DFT results

| crystal | symmetry | functional | rms vibrational amplitude of zinc along a single axis at T = 0 K [angstrom] | rms vibrational amplitude of vanadium along a single axis at T = 0 K [angstrom] | rms vibrational amplitude of oxygen along a single axis at T = 0 K [angstrom] |
|---|---|---|---|---|---|
| ZnV2O6 | P-1, no. 2 | r2SCAN | 0.043 | 0.038 | 0.058 |